First-principles data

When a (010) slab of ordered Ga0.25Al0.75P0.25As0.75 in No. 8 (10.0 Å thick film) is calculated with r2SCAN, the ionization potential is 5.6 eV.
When germanium incorporated on the aluminum sublattice (next to 6 Al, 2 Cu and 4 W) in W2CuAl5 intermetallic in No. 123 (1 out of 20) is calculated with PBEsol, the cell length a is 3.758 Å, the lattice parameter c is 8.166 Å, the mean dopant–neighbour distance over the 12 closest atoms is 2.754 Å and the change in average atomic volume is -0.019 %.
When cadmium incorporated on the titanium sublattice (site 2 of 2) in Ti4C3 (titanium carbide) in No. 166 (1 out of 16) is calculated with optB88-vdW (remark: doubtful: it includes the strain energy of another functional's geometry), the substitutional energy is 3.0 eV.
We ran HSE06@PBE on a 2D sheet of ordered Hf0.5Zr0.5S1.5Se0.5 in No. 8 (thickness of 2 layers) and found that its calculated minimum direct energy gap is 1.666 eV.